| Compound | Space group | Method | Mean imaginary part of the interband dielectric function from 800 to 2500 nm |
|---|---|---|---|
| intermetallic Co₃Pt | Pmmm | r²SCAN | 52 |